DFT results

Within HISS, N on C's site near the interface of nitrided SiO2 on the polar faces of 4H-SiC (3.8 Å into the 4H-SiC from interface 1, the Si face, (0001), of 4H-SiC against nitrided SiO2) (remark: one site in one model; shallow levels aren't counted) is found to have a trap charge state in equilibrium with E_F at E_v of 4H-SiC of 1 e and a most stable charge state when E_F lies at the CBM of 4H-SiC of -1 e.